First-principles data

PBE0 gives trigonal Pb2SnSeTe2 in P-3m1, #164 (uniaxial strain ∥ [11-20]: -1.2%) a theoretical band gap of 0.90 eV.
r²SCAN gives delafossite CuInO2 in R-3m (+1% biaxial strain in the (10-10) plane) a theoretical band gap of 0.57 eV.
LAK predicts that orthorhombic AlGaInSb3 in Imm2, #44 (+2% (100) biaxial strain, out-of-plane dimension fixed) has a theoretical band gap of 0.53 eV.
GGA-PBEsol gives trigonal GaSc2N3 in P-3m1, #164 (-2.25% (0001) biaxial strain, out-of-plane dimension fixed) a theoretical band gap of 0.75 eV.
GGA-PBEsol gives Sc5AlN6 in C2/m (+1.5% uniaxial strain along [100]) (remark: doubtful: the gap is so narrow that the bands may be crossed or inverted) a theoretical band gap of 0.05 eV.
HSE06@PBE predicts that monoclinic HfCl4 (hafnium tetrachloride) in P2/c, #13 (uniaxial strain ∥ [001]: -0.5%) has a theoretical band gap of 5.38 eV.
GW (G0W0@PBEsol) predicts that h-BN in P63/mmc (+2.4% biaxial strain in the (0001) plane, other dimensions held) has a theoretical band gap of 4.80 eV. Experiment gives unstrained BN (hexagonal, P63/mmc) a band gap of 6.4 eV (approximate).
HSE06@PBE predicts that trigonal Al7GaN8 in P3m1, #156 has a theoretical band gap of 4.70 eV.
HSE06@PBE gives tetragonal LiNaI6O16 in P-4, #81 ((100) in-plane biaxial strain of +1.6%) (remark: doubtful: the cells may differ in a second way, such as a distortion that only some of them made, so their differences needn't come from the stated change) a theoretical band gap of 4.33 eV.
PBE0 predicts that GaAlN2 in P3m1 has a theoretical band gap of 4.92 eV.
GGA-PBE predicts that a 2D form of InS (indium monosulfide) (uniaxial ΔL/L0 = -0.8% along the in-plane direction orthogonal to a shortest lattice vector) has a theoretical band gap of 1.75 eV.
HSE06@PBE predicts that vacancy-ordered double perovskite Rb2SeBr6 has a theoretical band gap of 2.50 eV.